Simulation summary

compound & case & theory & remark & result \\
\hline
Ga2O3 (amorphous) & Ga atom (bonded to 5 O; to 6 O without the defect; 2.09 Å from the defect) at an O vacancy (charge +2; the missing O was bonded to 4 Ga; nearest metals Ga at 2.0 Å, Ga at 2.1 Å, Ga at 2.5 Å, Ga at 2.7 Å and Ga at 3.1 Å) & LAK on r2SCAN geometries & such values missed their lab check; a learned potential made the glass & ⁷¹Ga C_Q -19.1 MHz \\
amorphous oxide of In and Ga in the atomic ratio 1:5 & Ga atom (bonded to 4 O at 1.79 to 1.93 Å), defect-free, quenched sample 5 & DFT-r2SCAN & such values missed their lab check; a learned potential made the glass & ⁷¹Ga C_Q -27.1 MHz; ηQ 0.56 \\
amorphous oxide of Ga and Zn in the atomic ratio 5:1 & Ga atom (bonded to 5 O; to 4 O without the defect; 2.45 Å from the defect) at interstitial H (charge -1; as a hydroxyl; nearest metals Ga at 2.4 Å, Ga at 2.5 Å, Ga at 2.5 Å, Ga at 2.7 Å and Ga at 2.9 Å) & DFT-r2SCAN & such values missed their lab check; a learned potential made the glass; metals trap two of the electrons; includes a lasting rearrangement of the glass & ⁷¹Ga C_Q 13.4 MHz; ηQ 0.68 \\
amorphous oxide of In and Ga in the atomic ratio 1:2 & Ga atom (bonded to 4 O; to 5 O without the defect; 2.30 Å from the defect) at an O vacancy with one H 4.3 Å away (charge +1; as H on metal; the missing O was bonded to 1 In and 2 Ga; the metals nearest to the vacant site are Ga at 1.9 Å, In at 2.0 Å, Ga at 2.3 Å, In at 2.9 Å and Ga at 3.5 Å) & DFT-r2SCAN & such values missed their lab check; a learned potential made the glass & ⁷¹Ga C_Q 29.5 MHz; ηQ 0.16 \\
amorphous mixed oxide of indium, gallium and zinc in the atomic proportions 1:4:1 & Ga atom (bonded to 5 O; 3.20 Å from the defect) at an O vacancy (charge 0; the missing O was bonded to 3 In and 1 Ga; nearest metals Ga at 1.6 Å, In at 1.8 Å, In at 2.6 Å, In at 2.7 Å and Ga at 3.2 Å) & DFT-r2SCAN & such values missed their lab check; a learned potential made the glass & ⁷¹Ga C_Q -20.3 MHz; ηQ 0.16 \\
amorphous mixed oxide of indium, gallium and zinc in the atomic proportions 2:3:1 & Ga atom (bonded to 4 O; 2.62 Å from the defect) at interstitial H (charge +1; as a hydroxyl; nearest metals Ga at 2.5 Å, Ga at 2.6 Å, Ga at 2.6 Å, Zn at 2.7 Å and In at 2.8 Å) & LAK on r2SCAN geometries & such values missed their lab check; a learned potential made the glass & ⁷¹Ga C_Q -13.7 MHz \\